Calculated properties

crystal	space group	case	theory	remark	net spin on all the La atoms [electrons]	net spin on all the O atoms [electrons]
hexagonal La2O3	P-3m1	interstitial O, charge -1, spin 1/2, about C2h symmetry	DFT-HSE06	this charge is never the stable one	-0.01	1.01